{"compound": "Nb4O10Sr", "space_group": "P1", "method": "r2SCAN", "formation energy [eV per atom]": -2.9}
{"compound": "C2TeTm2", "space_group": "C2/c", "method": "r2SCAN+rVV10", "formation energy [eV per atom]": -0.9}